DFT results

[r2SCAN+rVV10] a free-standing (101) film of 6 cation layers cut from polar orthorhombic (Pmn21) HfO2, indexed on a 3.4 × 5.1 × 3.8 Å cell, bare, faces named by its polarization as cut (remark: not checked against measurements; the film left that phase as it relaxed, and what it became depends on the search; the k-mesh can miss a band edge): ionization energy at the positive polar face = 7.44 eV, IP on the negative side of the polarization = 7.44 eV, electron affinity (EA) on the face with positive polarisation charge = 3.28 eV, P− surface electron affinity = 3.28 eV, calculated energy gap (counting any surface states) = 4.16 eV
[HSE06] free-standing monolayer 2H-MoS2 (remark: such values missed their lab check): valence band maximum vs. vacuum = -6.38 eV
[rev-vdW-DF2//r2SCAN+rVV10] atomic N adsorbed on bare rutile SnO2(110), coverage 0.78 per nm², reacted: NO (with O from the surface, on Sn) (remark: not checked against measurements; depends on the slab's thickness; other products may be lower): adsorption energy with surface reaction, referenced to the gas-phase molecule (exothermic negative) = -2.71 eV
[r²SCAN] added Mo atom in a-Ru₃₇Ta₃₇N₂₆, largest interstitial voids as initial sites, relaxed, arithmetic mean over sites (remark: a learned potential made the glass): Bader charge of Mo at its equilibrium site = 0.97 e, Bader atomic volume of Mo in the relaxed resting position = 13.6 Å^3, magnetic moment of Mo at its equilibrium site = 0.0 μB, equilibrium distance between Mo and the closest atom = 2.05 Å
[r2SCAN+rVV10] silicon-rich amorphous SiN:H containing 13 at.% hydrogen (modeled as Si₅₂N₅₆H₁₆), reaction Si-N + NH3 → Si-NH2 + H-N of one molecule with one Si-N bond, at one 1.71 Å bond picked as typical, with the attacked Si bonded to 1 H and 3 N, and the leaving N to 3 Si at angles of 115° and 118° to the bond, with the molecule beside it, before it reacts (remark: the glass is a bond-switching model; other bonds change too): d(Si–N) between the attacked and leaving atoms = 1.72 Å, r(Si_attacked–N_molecule) = 3.43 Å, r(N_mol···H_transferred) = 1.01 Å, separation between the departing nitrogen and the hydrogen being transferred = 2.66 Å
[RPBE//rev-vdW-DF2] surface-bound (CH₃)₃CN on the (110) facet of tungsten, lateral cell area: 1.14 nm² (remark: not checked against measurements): mean energy of formation per adspecies at a surface density of 0.9 nm⁻², relative to CH₄(g), NH₃(g) and H₂(g) = 2.40 eV, mean energy of formation per adspecies at a surface density of 1.8 nm⁻², relative to CH₄(g), NH₃(g) and H₂(g) = 2.47 eV, mean energy of formation per adspecies at a surface density of 2.6 nm⁻², relative to CH₄(g), NH₃(g) and H₂(g) = 2.63 eV, mean energy of formation per adspecies at a surface density of 3.5 nm⁻², relative to CH₄(g), NH₃(g) and H₂(g) = 2.94 eV
[ωB97M-V//ωB97X-D3(BJ)] the gas-phase dissociative ionization e⁻ + GaCl(OH) → GaCl⁺ + OH + 2 e⁻ (remark: not checked against measurements): 0 K thermochemical limit for the reaction = 11.90 eV
[RPBE + dilute-defect thermodynamics] W₅Si₃ (pentatungsten trisilicide) (I4/mcm), Si excess of 0.2 at.% (remark: the same calculation in r2SCAN missed its lab check on diffusion in compounds; a lower path may exist): apparent c-axis diffusion activation energy at 300 °C, Si antisite–vacancy complex mechanism, formation plus migration = 3.96 eV, apparent c-axis diffusion activation energy at 300 °C, W antisite–vacancy complex mechanism, formation plus migration = 5.72 eV, E_a,eff for W_i-mediated diffusion along [001] at 300 °C (formation + migration) = 7.29 eV
[ωB97M-V/SMD//B3LYP-D4] GeH(GeH₃)(OH)-GeH₃ + HF reaction in water (Ge-Ge cleavage, Ge cluster model), 3 more waters included explicitly, 1 mol dm⁻³ etchant, proceeds directly with no adduct (remark: this method missed its lab check): electronic energy ΔE of the prereaction complex referenced to the free reactants = -36.1 kJ mol⁻¹, electronic energy of the transition state relative to the separated reactants (Ge-F forms, Ge-Ge breaks and 2 H transfers) = 94.4 kJ/mol, ΔE_elec of the product complex vs. separated reactants = -42.1 kJ mol⁻¹
[r²SCAN] Ta (elemental tantalum) (Im-3m), freestanding [111]-oriented nanowire, 0.49 nm in diameter,, 3 atoms per unit cell, T = 300 K, transport along the wire axis (remark: not checked against measurements; magnetic here, unlike the bulk, perhaps spuriously; functionals differ widely on its moments; another spin state competes): ballistic conductance G with a rigid -0.2 eV shift of the Fermi level = 3.76 G₀, ballistic conductance G with a rigid -0.1 eV shift of the Fermi level = 3.49 G₀, ballistic conductance G with a rigid +0.1 eV shift of the Fermi level = 3.45 G₀, ballistic conductance G with a rigid +0.2 eV shift of the Fermi level = 3.15 G₀
[ωB97M-V//ωB97X-D3(BJ)] the gas-phase dissociative electron attachment e⁻ + SiHMe3 → SiMe3 + H⁻ (remark: not checked against measurements): 0 K thermochemical limit for the reaction = 3.29 eV
[PBE0-D3(BJ)//ωB97X-D3(BJ)] gas-phase oxidative addition Ru(chd)(CO)2 + H2 → RuH2(chd)(CO)2, chd: 1,3-cyclohexadiene (remark: the same calculation in ωB97M-V missed its lab check on transition metals' reaction enthalpies; a species has a lower, rearranged form; the path may end in a higher isomer of the product): 298 K reaction enthalpy = -51.7 kJ mol⁻¹